DFT results

r2SCAN+rVV10 predicts that TaVO<sub>5</sub> [Cmmm] has an energy of formation of -2.52 eV/atom. DFT (PBEsol) gives TaMo<sub>3</sub> [Pm-3n] an energy of formation of 0.08 eV/atom. MACE-MPA-0 (machine-learned potential) gives Cd8Se3Te5 [Pm] (Pm order with 54% unlike pairs) an energy of formation of -0.53 eV/atom. TPSS gives Mg<sub>2</sub>Zn<sub>3</sub>O<sub>5</sub> [I-4m2] (remark: doubtful: it includes the strain energy of another functional's geometry) an energy of formation of -1.93 eV/atom. revPBE gives SrTiO<sub>3</sub> [P4mm] (remark: doubtful: it includes the strain energy of another functional's geometry) an energy of formation of -2.93 eV/atom. Experiment gives SrTiO3 (Pm-3m) a formation enthalpy of -1680.7 kJ/mol (298 K). DFT (PBEsol) predicts that In2PAs [F-43m] has an energy of formation of -0.21 eV/atom. revTPSS predicts that HfTa<sub>2</sub>NbSi<sub>4</sub> [Pmm2] (remark: doubtful: it includes the strain energy of another functional's geometry) has an energy of formation of -0.42 eV/atom. MACE-MPA-0 (machine-learned potential) gives Ta<sub>2</sub>VN<sub>3</sub> [Immm] (remark: doubtful: it relaxed to a cell whose proportions differ from the given one's by over 8%) an energy of formation of -0.97 eV/atom. MACE-MPA-0 (machine-learned potential) predicts that H<sub>3</sub>AlSe<sub>3</sub> [P2<sub>1</sub>2<sub>1</sub>2<sub>1</sub>] has an energy of formation of -0.25 eV/atom. DFT (PBE) gives B2 CoGa [Pm-3m] an energy of formation of -0.27 eV/atom. In experiments on it, the formation enthalpy is -71 kJ/mol (B2). r2SCAN meta-GGA predicts that InGaAlAs<sub>3</sub> [P3m1] has an energy of formation of -0.47 eV/atom. PET-OMat-S (machine-learned potential) gives W<sub>5</sub>Nb [Cmmm] an energy of formation of -0.02 eV/atom. DFT (PBEsol) gives a 2D slab of GeBiInTe<sub>4</sub> an energy of formation of -0.15 eV/atom. PET-OMAD-S (machine-learned potential) predicts that YSc3Al3N7 [R3m] has an energy of formation of -1.64 eV/atom. PBE+U predicts that Ag<sub>4</sub>FeF<sub>7</sub> [F-43m] has an energy of formation of -1.67 eV/atom. PBE+U predicts that Ba<sub>4</sub>Sc<sub>2</sub>Ni<sub>2</sub>O<sub>9</sub> [Fmmm] has an energy of formation of -2.79 eV/atom. DFT (PBEsol) predicts that MgCdZn<sub>2</sub>O<sub>4</sub> [P-42m] (remark: doubtful: it includes the strain energy of another functional's geometry) has an energy of formation of -1.64 eV/atom. r2SCAN+rVV10 gives Al<sub>2</sub>Ge<sub>4</sub>O<sub>11</sub> [P-1] (remark: doubtful: it includes the strain energy of another functional's geometry) an energy of formation of -2.22 eV/atom. DFT (PBEsol) gives Al<sub>3</sub>NAs<sub>2</sub> [P3m1] an energy of formation of -0.41 eV/atom. DFT (PBEsol) gives Pb2TiSiO6 [Fm-3m] an energy of formation of -2.24 eV/atom. DFT (PBE) gives Al2GaInN4 [No. 156] an energy of formation of -0.68 eV/atom. PBE+U predicts that Mg<sub>3</sub>Eu<sub>2</sub>Sb<sub>4</sub> [Cmce] has an energy of formation of -0.69 eV/atom. vdW-DF-cx predicts that SrZrO<sub>3</sub> [Imma] (remark: doubtful: it includes the strain energy of another functional's geometry) has an energy of formation of -3.59 eV/atom. Experimentally, SrZrO3 (Pnma) has a formation enthalpy of -1778.2 kJ/mol (298 K). PET-MAD-S 1.6 (machine-learned potential) gives Sn2Pb3Se4Te [I4mm] an energy of formation of -0.52 eV/atom. PET-OMat-S (machine-learned potential) predicts that W<sub>4</sub>Mo<sub>3</sub> [Fmmm] has an energy of formation of -0.01 eV/atom. DFT-LDA gives Rb<sub>2</sub>TaNbO<sub>6</sub> [P4/mmm] an energy of formation of -2.88 eV/atom. PBE+D3 predicts that Zn<sub>6</sub>SeTe<sub>5</sub> [Cm] (remark: doubtful: it includes the strain energy of another functional's geometry) has an energy of formation of -0.45 eV/atom. rev-vdW-DF2 gives TlInH<sub>2</sub>O<sub>2</sub> [Amm2] an energy of formation of -0.78 eV/atom. DFT-LDA gives Pb<sub>3</sub>ZrTi<sub>2</sub>O<sub>9</sub> [P4mm] (remark: doubtful: it includes the strain energy of another functional's geometry) an energy of formation of -2.65 eV/atom. DFT-LDA gives HfMoN2 [P-6m2] an energy of formation of -1.32 eV/atom. PBE+U gives MnFeNiO<sub>4</sub> [Imma] an energy of formation of -1.69 eV/atom. DFT (PBEsol) predicts that C40 CrSi<sub>2</sub> has an energy of formation of -0.47 eV/atom. In experiments on it, the formation enthalpy is -23.1 kcal/mol (298 K).